Calculated properties

compound & symmetry & functional & result \\
\hline
Cs2KTlAs2 & Ibam, #72 & r2SCAN+rVV10 & mean Cs Bader volume 42.4 Å^3; mean K Bader volume 21.5 Å^3; mean Tl Bader volume 26.6 Å^3; mean As Bader volume 43.1 Å^3 \\
Li2UV2S6 & C2/m & DFT (r2SCAN) & mean Li Bader volume 3.7 Å^3; mean U Bader volume 18.1 Å^3; mean V Bader volume 10.1 Å^3; mean S Bader volume 27.1 Å^3 \\
C24H30Fe4O14 & P-1, #2 & r2SCAN+rVV10 & mean Fe Bader volume 8.5 Å^3; mean H Bader volume 7.0 Å^3; mean C Bader volume 7.1 Å^3; mean O Bader volume 14.6 Å^3 \\
CrNi9Sn2 & P4/mmm, #123 & DFT (r2SCAN) & mean Cr Bader volume 9.8 Å^3; mean Ni Bader volume 11.6 Å^3; mean Sn Bader volume 14.7 Å^3 \\